DFT results

Within HSE06 ΔSCF, the mean line of the regular In atoms inside the amorphous InGaZn4O7 in a stack of a-HfO2/a-InGaZn4O7 stack (remark: one small model of the interface) is found to have an In 3d core-level shift vs. InCl3 gas (solid BE from the a-InGaZn4O7 VBM, gas BE from the vacuum level) of -11.06 eV.
Within HSE06 ΔSCF, the mean line of the regular In atoms inside the amorphous InGaZnO4 in a stack of a-HfO2/a-InGaZnO4 stack (remark: one small model of the interface) is found to have an In 3d core-level shift vs. InCl3 gas (solid BE from the a-InGaZnO4 VBM, gas BE from the vacuum level) of -11.20 eV.